Calculated properties

With r2SCAN, we obtain for the (001) surface of ordered Cu2Te0.5Se2.5 [Pmmn, #59] a surface energy per unit area of 0.25 J m-2.
With PBEsol, we obtain for the (11-26) surface of La2Ru3Ge [R-3m, #166] a surface energy per unit area of 1.50 J m-2.
Calculations on the (210) surface of MnCoB [Pnma, #62] with r2SCAN yield a surface energy per unit area of 2.44 J m-2.
Calculations on the (100) surface of ZnVN2 [Pna21, #33] with r2SCAN yield a surface energy per unit area of 1.26 J m-2.
Calculations on the (100) surface of NaLiHgO2 [P4/nmm, #129] with r2SCAN yield a surface energy per unit area of 0.49 J m-2.
Calculations on the (001) surface of beta′-As2Te3 [P21/m] with r2SCAN+D4 yield a surface energy per unit area of 0.14 J m-2.
Calculations on the (212) surface of La4Cr4O11 [P2/c, #13] with r2SCAN+U (remark: may be polar) yield a surface energy per unit area of 1.55 J m-2.
Calculations on the (0001) surface of FeRu [P-6m2, #187] with r2SCAN yield a surface energy per unit area of 2.44 J m-2.
With r2SCAN, we obtain for the (111) surface of alpha-Rh2As a surface energy per unit area of 1.56 J m-2.
With r2SCAN, we obtain for the (20-21) surface of Ti3NbMn6Al2 [P3m1, #156] a surface energy per unit area of 2.16 J m-2.
With r2SCAN, we obtain for the (01-12) surface of Hf2Ta2B2C3 [P-3m1, #164] a surface energy per unit area of 2.42 J m-2.
With r2SCAN+rVV10, we obtain for the (001) surface of Cs9MgAs8Cl7 [P-42m, #111] a surface energy per unit area of 0.10 J m-2.